First-principles data

Calculations on Zn2SnSe4 (space group I-4) with r²SCAN yield a powder SHG coefficient of 43.9 pm/V, a maximum SHG coefficient d for parallel pump and harmonic polarizations of 59.9 pm/V and a Miller coefficient of 0.180 pm/V.

With r²SCAN, we obtain for AgGaSeS (space group I2$_1$2$_1$2$_1$, #24) a powder SHG coefficient of 21.4 pm/V, a maximum SHG coefficient d for parallel pump and harmonic polarizations of 29.2 pm/V and a Miller coefficient of 0.103 pm/V.

With r²SCAN, we obtain for half-Heusler HfNiSn a powder SHG coefficient of 117 pm/V, a maximum SHG coefficient d for parallel pump and harmonic polarizations of 160 pm/V, an optical refractive index of 4.294 and a Miller coefficient of 0.022 pm/V.

Calculations on Ag2HgSiSeS3 (space group Cm) with r²SCAN yield a powder SHG coefficient of 37.8 pm/V, a maximum SHG coefficient d for parallel pump and harmonic polarizations of 83.1 pm/V and a Miller coefficient of 0.154 pm/V.

Calculations on TeSe$_2$ (space group C2, #5) with r²SCAN yield a powder SHG coefficient of 244 pm/V, a maximum SHG coefficient d for parallel pump and harmonic polarizations of 384 pm/V and a Miller coefficient of 0.074 pm/V.

With r²SCAN, we obtain for BaSn$_3$S$_4$ (space group Pm, #6) a powder SHG coefficient of 33.0 pm/V, a maximum SHG coefficient d for parallel pump and harmonic polarizations of 52.4 pm/V and a Miller coefficient of 0.049 pm/V.

With r²SCAN, we obtain for hexagonal WSi$_2$ a powder SHG coefficient of 0.00 pm/V and a maximum SHG coefficient d for parallel pump and harmonic polarizations of 0.00 pm/V.

With r²SCAN, we obtain for TeS2 (space group C2) a powder SHG coefficient of 105 pm/V, a maximum SHG coefficient d for parallel pump and harmonic polarizations of 201 pm/V and a Miller coefficient of 0.209 pm/V.

Calculations on ordered Mg$_{0.75}$Hg$_{0.25}$Se (space group Pmn2$_1$, #31) with r²SCAN yield a powder SHG coefficient of 8.56 pm/V, a maximum SHG coefficient d for parallel pump and harmonic polarizations of 16.1 pm/V and a Miller coefficient of 0.118 pm/V.

With r²SCAN, we obtain for Ag2Al2TeSe3 (space group C2) a powder SHG coefficient of 15.5 pm/V, a maximum SHG coefficient d for parallel pump and harmonic polarizations of 26.4 pm/V and a Miller coefficient of 0.092 pm/V.

Calculations on hexagonal CdSe with r²SCAN yield a powder SHG coefficient of 16.3 pm/V, a maximum SHG coefficient d for parallel pump and harmonic polarizations of 31.5 pm/V and a Miller coefficient of 0.106 pm/V.

With r²SCAN, we obtain for CuAlSiSe$_4$ (space group I-4, #82) a powder SHG coefficient of 20.6 pm/V, a maximum SHG coefficient d for parallel pump and harmonic polarizations of 28.2 pm/V and a Miller coefficient of 0.118 pm/V.

Calculations on SrBiO$_3$ (space group R3, #146) with r²SCAN yield a powder SHG coefficient of 12.9 pm/V, a maximum SHG coefficient d for parallel pump and harmonic polarizations of 18.4 pm/V and a Miller coefficient of 0.282 pm/V.

With r²SCAN, we obtain for CaSb$_2$S$_4$ (space group C2, #5) a powder SHG coefficient of 7.58 pm/V, a maximum SHG coefficient d for parallel pump and harmonic polarizations of 11.0 pm/V and a Miller coefficient of 0.032 pm/V.

Calculations on SrZnO2 (space group P3121) with r²SCAN yield a powder SHG coefficient of 2.13 pm/V, a maximum SHG coefficient d for parallel pump and harmonic polarizations of 3.09 pm/V and a Miller coefficient of 0.116 pm/V.

With r²SCAN, we obtain for ordered AgGe$_{0.5}$Si$_{0.5}$S$_2$ (space group Pmn2$_1$, #31) a powder SHG coefficient of 11.8 pm/V, a maximum SHG coefficient d for parallel pump and harmonic polarizations of 19.1 pm/V and a Miller coefficient of 0.047 pm/V.